Calculated properties

| crystal | symmetry | theory | remark | result |
|---|---|---|---|---|
| Ga₂CuHf₆ | P6̄2m | HSE | doubtful: it includes the strain energy of another functional's geometry | formation enthalpy -0.3 eV/atom |
| SrO2 | C2/c | HSE | - | theoretical lowest direct band-gap energy E_dir 5.407 eV |